Calculated properties

Q: What does r²SCAN+SOC give for free carriers (electrons) in Hg₄TeSe₂S (No. 121) (remark: The undoped crystal's own electrons and holes change the coefficient by 10 μV/K or more up to 10¹⁸ per cm³ at 300 K, up to 10¹⁹ at 600 K and up to 10¹⁹ at 900 K, and the second set's often at heavier doping and lower temperature too. Those values hang on the gap, and on giving electrons and holes the same relaxation time. r2SCAN usually makes a gap too narrow. HSE06 gives these bands a gap of 0.03 eV)?
A: The Seebeck coefficient at 600 K and a carrier concentration of 1e+18 cm⁻³ is -58 μV K⁻¹, the Seebeck coefficient at 600 K and a carrier concentration of 1e+19 cm⁻³ is -83 μV K⁻¹ and the Seebeck coefficient at 600 K and a carrier concentration of 1e+20 cm⁻³ is -45 μV K⁻¹.